Computed values

Calculations on an As_P center in zincblende GaP (1 in every 16 substituted) with DFT-LDA yield a substitutional energy of 0.18 eV. With GGA-PBEsol, we obtain for the (001) face of cubic Na3AsS4 (I-43m, No. 217) (slab thickness = 17.5 Å) an ionization potential (IP) of 5.93 eV. Calculations on a V_Sc^0 center (site 1 of 3) in trigonal AlSc2N3 (P-3m1, No. 164) (48 atoms per supercell, pure elements as reference) with GGA-PBE yield a formation energy E_f of 9.00 eV. Calculations on a V_O^0 center (site 8 of 8) in monoclinic TiAl2Ba3O8 (Cm, No. 8) (28 atoms per supercell, pure elements as reference) with SCAN (remark: doubtful: it includes the strain energy of another functional's geometry) yield a formation energy E_f of 6.30 eV. Calculations on an In_Si center in tetragonal ordered Ge0.75Si0.25 (P-4m2, No. 115) (1 in every 8 substituted) with GGA-PBE yield a calculated ε(lowest unoccupied) − ε(highest occupied) of 0.000 eV. Calculations on monoclinic ZnCd3SeSTe2 (Cm, No. 8) with PBE+D4 yield a heat of formation of -0.50 eV/atom. Calculations on CaBe2Ge2-type Ni2LaAs2 with GGA-PBE yield a DOS within ~0.2 eV of EF of 0.439 states/eV per atom. With HSE06@PBE, we obtain for the (11-20) face of trigonal ordered In0.5Al0.5N (P3m1, No. 156) (slab thickness = 9.9 Å) a calculated band gap of 2.07 eV. In the lab, In0.5Al0.5N (alloy, wurtzite, P63mc) shows an optical gap of 2.56 eV (film, sputtered on sapphire, degenerate n-type 10^20-10^21 cm-3, Burstein-Moss shifted). Calculations on the (11-20) face of hexagonal CrMo3N4 (P-6m2, No. 187) (slab thickness = 7.0 Å) with GGA-PBE (remark: doubtful) yield a mean NN distance of 2.042 Å, a film thickness measured between the outermost atomic centers of 5.656 Å and a shortest interatomic distance of 1.890 Å. With GGA-PBEsol, we obtain for a P_In^0 center (next to 1 P and 3 Sb) in trigonal ordered InP0.5Sb0.5 (P3m1, No. 156) (36 atoms per supercell, pure elements as reference) a formation energy E_f of 1.44 eV. Calculations on a Ni_Ag center in rhombohedral AgCo (R-3m, No. 166) (1 in every 16 substituted) with GGA-PBEsol yield a substitutional energy of -0.43 eV. Calculations on In substituting for Hg in KHgSb (P-6m2) (1 in 8) with PET-OMat-S (machine-learned potential) yield a substitutional energy of 0.29 eV.